According to r²SCAN+rVV10, C16H17NO5S (space group P-1) has an average Bader volume of C of 9.5 Å³, an average Bader volume of H of 6.6 Å³, an average Bader volume of O of 16.1 Å³, an average Bader volume of N of 22.5 Å³ and an average Bader volume of S of 16.1 Å³.
According to r²SCAN, Sr2MgPt3Ga4 (space group P-4m2) has a bandgap calculated with spin–orbit coupling (SOC) of 0.00 eV.